crystal & case & theory & remark & net growth per cycle of iridium at a deposition temperature of 100 °C [atoms/nm²] & net growth per cycle of iridium at a deposition temperature of 200 °C [atoms/nm²] & net growth per cycle of iridium at a deposition temperature of 300 °C [atoms/nm²] & net growth per cycle of iridium at a deposition temperature of 400 °C [atoms/nm²] \\
\hline
thermally activated ALD of Ir on the (211) face of iridium by dosing Ir(EtCp)(1,3-cyclohexadiene), then O$_3$ and finally H$_2$ in each cycle & doses: 10 Pa for 2 s then 100 Pa for 10 s then 100 Pa for 10 s, with 5 s purges, chd: 1,3-cyclohexadiene & a mean-field microkinetic model on r²SCAN+rVV10//rev-vdW-DF2 (worse than guessing on published processes) & this model missed its lab check; every site acts as a step edge in the model; the precursor already loosens a ligand as it lands; the model has no sink for the precursor's carbon, so any that stays limits growth; no growth of Ir; that may be false, as this functional puts deposition too far uphill & 0.019 & 0.018 & 0.032 & 0.13 \\